| Formula | Symmetry | System | Functional | Result | measured |
|---|---|---|---|---|---|
| triclinic FeVO₄·H₂O | No. 2 | - | GGA-PBE | ρ 3.16 g/cm3; decomposition energy (negative if stable) 11 meV per atom; cohesive energy per atom 4.97 eV per atom | density 3.28 g/cm³ (schubnelite) |
| Ba3MnS5 | P63/m | - | r2SCAN meta-GGA | ρ 4.49 g/cm3; decomposition energy (negative if stable) 53 meV per atom; cohesive energy per atom 4.53 eV per atom | - |
| CrNiB | Pnma | no spin | r2SCAN meta-GGA | ρ 7.52 g/cm3; cohesive energy per atom 4.98 eV per atom; density of states at the Fermi energy 0.732 per eV per atom | - |
| monoclinic F₅KNi | No. 15 | - | r2SCAN meta-GGA | ρ 3.38 g/cm3; decomposition energy (negative if stable) 60 meV per atom; cohesive energy per atom 3.55 eV per atom | - |
| monoclinic CoO₈Re₂ | No. 12 | - | r2SCAN+rVV10 | ρ 5.95 g/cm3; decomposition energy (negative if stable) -31 meV per atom; cohesive energy per atom 5.65 eV per atom | CoO8Re2 (phase not stated): density 5.33 g/cm³ |
| tetragonal BiCaLi | No. 129 | - | r2SCAN+rVV10 | ρ 5.43 g/cm3; cohesive energy per atom 3.07 eV per atom | - |
| Sr3MoO6 | P21/c | - | r2SCAN meta-GGA | ρ 5.14 g/cm3; decomposition energy (negative if stable) 13 meV per atom; cohesive energy per atom 5.67 eV per atom | - |
| cubic CdTe | No. 225 | - | GGA-PBE | ρ 5.43 g/cm3; decomposition energy (negative if stable) 92 meV per atom; cohesive energy per atom 1.95 eV per atom | CdTe (F-43m): density 5.86 g/cm³ (300 K), cohesive energy 2.06 eV per atom (heats of formation) |